Simulation summary

crystal; space group; functional; result
Cs2PdSb2; Cmcm; r2SCAN meta-GGA; net spin moment 0.00 μB/atom
ZnNi4Zr; #216; r2SCAN meta-GGA; "density 8.60 g/cc; crystal binding energy relative to isolated atoms 4.70 eV/atom; density of states at the Fermi energy 0.572 per eV per atom"